Simulation summary

With r2SCAN meta-GGA, we obtain for IrPSe (Pbca) a me* of 0.58 m₀.